Calculated properties

Crystal; Symmetry; Method; Remark; ΔE_f [eV/atom]
ordered Sn0.5Ge0.5Te; No. 123; LDA; -; -0.15
Cs3Ga4Ni; No. 59; GGA-PBE; -; 0.04
As3Bi3Ga5In; No. 156; GGA-PBE; doubtful: it includes the strain energy of another functional's geometry; -0.06
InSbSeTe2; No. 8; optB88-vdW; doubtful: it includes the strain energy of another functional's geometry; -0.22